GaN, Os_Ga, net spin 0 μB at charge +1 and 1 μB at charge 0 | DD-r2SCAN | configuration-coordinate difference ΔQ between the q = +1 and q = 0 equilibrium geometries 2.28 amu^½ Å | largest atomic displacement between the +1 and 0 charge states 0.18 Å
unsupported (001) nanosheet comprising 4 cationic layers of orthorhombic Pca21-Hf₀.₅Zr₀.₅O₂, polar axis c, Hf and Zr in alternate planes, with 1 × (F⁻ added on the positive face and O replaced by F on the negative face) per 26 Å² cell | HSE06 on r2SCAN+rVV10 geometries (remark: not checked against measurements; the k-mesh can miss a band edge) | ionisation potential at the positive polar surface 7.12 eV | ionization energy (IE) at the face with negative polarization charge 8.14 eV | χ (P⁺ surface) 2.27 eV | electron affinity χ of the negatively poled surface 3.29 eV | calculated VBM–CBM gap (counting any surface states) 4.8 eV
IrO2 (space group P42/mnm), dissolved Cu, rich limits set by the pure elements or spontaneous vacancies, ignoring other compounds | r2SCAN (remark: this method missed its lab check; a structure wasn't relaxed in its final electronic state; this route is in doubt) | Q (V_Ir mechanism, equilibrium, Ir-rich, from the most stable site) 8.52 eV | equilibrium activation energy for diffusion by the Ir vacancy mechanism, relative to its most stable site (O-rich limit) 5.66 eV
scission of surface-bound CCHCHCCHC into surface-bound CCHCHC and CHC on Rh(111) predosed with N to 4.0 atoms/nm², 1.01 nm² cell | harmonic transition-state theory on rev-vdW-DF2 (remark: this method missed its lab check on clean surfaces' barriers; the layer rearranges into a higher form than its reference, and a lower one may exist) | log10 of the forward rate coefficient in s⁻¹ at 200 °C -2.4 | log10 of the forward rate coefficient in s⁻¹ at 300 °C 0.5 | log10 of the forward rate coefficient in s⁻¹ at 400 °C 2.5